Calculations on TiBr<sub>4</sub>(ads) → TiBr<sub>3</sub>(ads) + Br(ads) on C54 TiSi<sub>2</sub>(111) (Si termination, N(CH<sub>3</sub>)<sub>2</sub> precoverage 3.7 nm⁻²) (in-plane cell area 1.36 nm²) with optB88-vdW//rev-vdW-DF2 (remark: the same calculation in rev-vdW-DF2 missed its lab check on clean surfaces' barriers; the surface itself rearranges; the layer rearranges into a higher form than its reference, and a lower one may exist; the barrier may be far too high, as the top wasn't joined to the reactant; no saddle, as the path falls straight to the products) yield an energy of the highest point on the proposed path relative to the gas-phase reactant of 0.35 eV.
With rev-vdW-DF2, we obtain for the elementary step IrCl(CO)<sub>3</sub>* → Ir(CO)<sub>3</sub>* + Cl* on CH<sub>3</sub>-covered Ir(111) with 5.8 preadsorbed CH<sub>3</sub> per nm² (in-plane cell area 1.03 nm²) (remark: this method missed its lab check on clean surfaces' barriers; no saddle, as the path falls straight to the products) an energy of the highest point on the proposed path relative to the gas-phase reactant of -2.15 eV.
With RPBE//rev-vdW-DF2, we obtain for the dissociation of adsorbed Al(C<sub>2</sub>H<sub>5</sub>)<sub>3</sub> into adsorbed Al(C<sub>2</sub>H<sub>5</sub>)<sub>2</sub> and C<sub>2</sub>H<sub>5</sub> on Al-terminated Al<sub>3</sub>Ti(110) with 10.0 preadsorbed Cl atoms per nm² (in-plane cell area 1.4 nm²) (remark: the layer has a lower arrangement that the search missed; the surface itself rearranges; may include a further rebuilding of the surface; no saddle was found on the path) an energy of the highest point on the proposed path relative to the gas-phase reactant of 0.91 eV.
Calculations on the reaction Al(CH3)2(Cp)* → Al(CH3)2* + (Cp)* on Al-terminated NiAl(100) with RPBE//rev-vdW-DF2 (remark: no saddle was found on the path) yield an energy of the highest point on the proposed path relative to the gas-phase reactant of -1.09 eV.
With RPBE//rev-vdW-DF2, we obtain for Cl transfer to the surface (SiH<sub>3</sub>Cl* → SiH<sub>3</sub>* + Cl*) on the Si-terminated (112) slab of tetragonal WSi<sub>2</sub> with a preadsorbed W layer of 18.5 atoms nm⁻² (in-plane cell area 1.24 nm²) (remark: the layer is metastable; no saddle, as the path falls straight to the products; a reactant or product has no intact minimum) an energy of the highest point on the proposed path relative to the gas-phase reactant of -2.55 eV.
With r2SCAN+rVV10//rev-vdW-DF2, we obtain for the reaction Mo(CH2CHCH2)Cp(CO)2* → Mo(CH2CHCH2)Cp(CO)* + CO* on Mo(110) precovered with 11.4 H per nm² (in-plane cell area 1.75 nm²) (remark: the same calculation in rev-vdW-DF2 missed its lab check on clean surfaces' barriers; the barrier may be far too high, as the top wasn't joined to the reactant; no saddle, as the path falls straight to the products) an energy of the highest point on the proposed path relative to the gas-phase reactant of -3.25 eV.